DFT results

- cubic ordered Cd$_{0.75}$Hg$_{0.25}$O (Pm$\bar{3}$m, No. 221): GGA-PBEsol frequency of the lowest Γ-point optical mode (negative values denote imaginary frequencies) 74.91 cm^-1
- orthorhombic Hf$_4$PdAg (Cmmm, No. 65): MACE-MPA-0 (machine-learned potential) frequency of the lowest Γ-point optical mode (negative values denote imaginary frequencies) 67.36 cm^-1